DFT results

a cyclo[CH(SiI)CHCHCHCH] adsorbate on Ni-terminated Ni2Si(100) in the δ phase (setting with b < a < c) was studied in rev-vdW-DF2, where its smallest bond length between I of the adsorbate and Ni of the surface equals 2.57 Å, its smallest bond length between Si of the adsorbate and Ni of the surface equals 2.25 Å, its minimum Si(ads)-Si(surf) bond distance equals 2.78 Å, its smallest bond length between C of the adsorbate and Ni of the surface equals 2.07 Å, its internal I-Si bond length of the adsorbate equals 2.69 Å and its internal Si-C bond length of the adsorbate equals 1.96 Å. the CH3CH2I adsorbate on Ni(111) was studied in rev-vdW-DF2, where its smallest bond length between I of the adsorbate and Ni of the surface equals 2.56 Å, its internal C-H bond length of the adsorbate equals 1.10 Å, its C–C bond length in the adsorbate equals 1.50 Å and its internal C-I bond length of the adsorbate equals 2.28 Å.